## h-BN, (O$_\text{N}$–N$_\text{B}$) defect complex, at the measured lattice, charge 0, spin 1/2, about Cs symmetry, nucleus: B with 3 N at 1.44 to 1.45 Å, 3.12 Å from the atom with the most spin, mean of 2 alike
PBEsol on HSE06 geometries results
isotropic hyperfine parameter a for ¹¹B: -0.10 MHz
b(¹¹B) (A∥ = a + 2b): 0.65 MHz
C$_Q$(¹¹B): 3.45 MHz
spin density integrated over the atom's Voronoi cell: 0.001 electrons